crystal & space group & functional & mean plasma frequency [eV] \\
\hline
Na3N & Pm-3m & r2SCAN+rVV10, from the Fermi surface & 0.56 \\
InPd₂Sr₂ & #15 & r2SCAN+rVV10, from the Fermi surface & 2.51 \\